Simulation summary

SiOCH model surface of methylated a-SiO₂ (2.8 Si-CH₃/nm², 1.4 OH/nm²), bis(cyclopentadienyl)cobalt adsorbed, A = 1.45 nm² per cell by transition-state theory on HSE06-D3(BJ)//r2SCAN+rVV10 (remark: not checked against measurements; one patch of a glass that a learned potential made; the slab may have a lower form) -> Arrhenius activation energy Ea,des for desorption of the intact molecule, T = 250 °C 0.61 eV, log10 of the rate constant for non-dissociative desorption in s⁻¹ at 150 °C 9.7, log10 of the rate constant for non-dissociative desorption in s⁻¹ at 250 °C 11.2, log10 of the rate constant for non-dissociative desorption in s⁻¹ at 350 °C 12.1, log10 of the rate constant for non-dissociative desorption in s⁻¹ at 450 °C 12.8